Calculated properties

- a-InGaZnO4 (low density, 4.75 g/cc), Ga atom (bonded to 4 O; 3.30 Å from the defect) at an O vacancy (charge 0; the missing O was bonded to 3 In; nearest metals In at 1.9 Å, In at 2.1 Å, In at 2.4 Å, Ga at 3.3 Å and Ga at 3.6 Å): HSE06 on r²SCAN geometries (remark: such values missed their lab check; a learned potential made the glass; the sign means little, as η is near 1) ⁷¹Ga C_Q -10.6 MHz
- c-C(CHC)CCCHCHCH/Ru(0001): rev-vdW-DF2 q_Bader(ads) -1.01 e, ΔΦ (after minus before adsorption) at one adsorbate per 1.02 nm² -0.67 eV, highest-frequency harmonic mode of the adsorbate 3087 cm⁻¹